1. Pt$_{6}$Ag$_{2}$B (Fm$\bar{3}$m, No. 225): DFT-HSE06 theoretical E$_{g}$ 0.00 eV